Sb_2/m-HfO2(-111) with 2.3 terminal OH/nm² and 2.3 bridging OH/nm², not reacted with the substrate | PBEsol (remark: the same calculation in r2SCAN+rVV10 missed its lab check) | E(heaped or upright) − E(flat-lying) 0.46 eV
cation-terminated In0.5Ga0.5As(001) capped with Al2O3, As atom (bonded to 1 Si at 2.52 Å, 1 Ga at 2.59 Å and 2 In at 2.63 to 2.67 Å; bonded to the added Si; 1.9 Å into the In0.5Ga0.5As from the interface) at a Ga dangling bond (backed by two As and one O) with Si in place of the Ga (charge +1; spin moment 1 μB; 0.5 Å into the In0.5Ga0.5As from the interface) in a stack | PBEsol ΔSCF on HSE06 geometries (remark: atoms' shifts narrowly missed their lab check; one small model of the interface; the alloy is an ordered stand-in; the defect has rebonded away from its first site) | ΔEB^initial(As 3d) vs. the same atom without the defect 0.52 eV | contribution of final-state screening to the arsenic 3d XPS shift compared with the same atom without the defect -0.16 eV
rutile (TiO2), point defect Cu_Ti, total magnetic moment 2 μB for q = -1 and 1 μB for q = -2 | r2SCAN (remark: depends on the cell's size; the host also self-traps holes; from an extrapolated curve; such barriers missed their lab check, and real ones can be far lower) | ΔEb for hole capture, q = -2 (classical, from potential energy curves along the configuration coordinate) 0.00 eV
adsorbed AlF on the (100) surface of rhodium, 1.16 nm² of surface per periodic cell | r2SCAN+rVV10//rev-vdW-DF2 (remark: not checked against measurements; lies above a mixture of thinner and denser layers in rev-vdW-DF2) | mean adsorption energy per adsorbate at 5.2 per nm² (negative values mean binding) -4.52 eV
amorphous In-Ga oxide (In:Ga = 2:1), In atom (bonded to 4 O; 3.25 Å from the defect) at an O vacancy holding one H (charge -1; as H on metal; the missing O was bonded to 3 In and 1 Ga; nearest metals In at 1.9 Å, Ga at 2.1 Å, In at 2.1 Å, In at 2.6 Å and In at 3.3 Å) | r2SCAN (remark: not checked against measurements; a learned potential made the glass; the structure isn't a minimum in HSE06; it may ionize in a larger cell; metals trap two of the electrons, and in HSE06 such forms are almost never as stable as charge +1; without the cell's charged background, about 0.2 eV higher per unit of positive charge; with the core hole its sign may differ) | In 1s binding energy shift in the initial-state approximation, relative to the In mean in the pristine film 0.56 eV | initial-state In 1s core-level binding energy shift relative to the same atom in the defect-free structure 0.26 eV
the reaction Ta((CH3)3CN)(HN(CH3)2)(N(CH3)2)2(NH2)* → Ta((CH3)3CN)(N(CH3)2)2(NH2)* + HN(CH3)2* on N-terminated ε-TaN(10-11) | optB88-vdW//rev-vdW-DF2 (remark: this method puts whole depositions too far uphill) | ΔEr (each adsorbed species calculated separately) -2.17 eV
intragranular diffusion of Cl in bulk W | PBEsol (remark: the same calculation in r2SCAN missed its lab check) | activation energy for migration of the Cl–vacancy pair on W sites 2.60 eV | migration barrier of the Cl interstitial or interstitialcy 0.08 eV
non-crystalline In-Ga oxide of metal composition In:Ga = 1:1, O atom (bonded to 1 In and 2 Ga at 1.81 to 2.14 Å), pristine, quenched model 6 | r2SCAN with semicore states (remark: such values missed their lab check; a learned potential made the glass; the sign means little, as η is near 1) | ¹⁷O C_Q 4.60 MHz